Formula; Symmetry; Theory; Bulk elastic modulus [GPa]
W₄Cu₂O₁₃; No. 9; r2SCAN meta-GGA; 63
SnAl₂BeN₄; No. 31; r2SCAN meta-GGA; 188